Calculated properties

Calculations on an N vacancy with 2 H atoms added near the interface between Al2O3 and Al0.25Ga0.75N(0001) (1.5 Å into the Al0.25Ga0.75N from interface 1, the Ga face, (0001), of Al0.25Ga0.75N against Al2O3) with hybrid DFT (HSE06) (remark: one site in one model; a metastable level; its depth differs with its charge; this method missed its lab check) yield a transition level above valence band of Al0.25Ga0.75N (+3/+2) of 2.63 eV and a transition level above valence band of Al0.25Ga0.75N (+2/+1) of 1.67 eV.